Simulation summary

Q: What does r²SCAN+rVV10 give for C16H22Br2N2 in P-1?
A: The effective mass of electrons is 8.10 m_0.

Q: What does r²SCAN+rVV10 give for Cs4KRbSb2 in #187?
A: The effective mass of electrons is 0.22 m_0.